Computed values

## ordered WReTe$_{0.5}$S$_{0.5}$Se$_{3}$ [Pm]
HISS results
remark: doubtful: it includes the strain energy of another functional's geometry
mixing energy relative to WReSSe$_{3}$ and WReTeSe$_{3}$ in the Pmn21 structure: 3.051 meV/atom